First-principles data

compound; space group; theory; volume [Å³ per atom]
SrSb3; Pm-3m; GGA-PBEsol; 27.8